Simulation summary

## gaseous As(NH2)(OtBu)2, name: aminobis(tert-butoxy)arsine
r2SCAN-D4//ωB97X-D3(BJ) results
remark: not checked against measurements
vertical ionization energy: 8.25 eV
adiabatic ionization energy: 7.82 eV

## gaseous Sc(OAc)3, name: tris(acetato)scandium
r2SCAN-D4//ωB97X-D3(BJ) results
remark: not checked against measurements
vertical ionization energy: 9.56 eV
adiabatic ionization energy (the cation is rearranged): 9.41 eV

## gaseous PtCl2(PMe3), name: dichloro(trimethylphosphine)platinum
r2SCAN-D4//ωB97X-D3(BJ) results
remark: not checked against measurements
vertical ionization energy: 7.95 eV
adiabatic ionization energy: 7.76 eV
vertical electron affinity: 1.06 eV
adiabatic electron affinity: 1.62 eV
anion vertical detachment energy: 2.75 eV

## gaseous TaEtCl4, name: tetrachloro(ethyl)tantalum
CCSD(T)//ωB97X-D3(BJ) results
remark: not checked against measurements
vertical ionization energy: 10.29 eV
adiabatic ionization energy: 8.75 eV
vertical electron affinity: 1.86 eV
adiabatic electron affinity: 2.16 eV
anion vertical detachment energy: 2.40 eV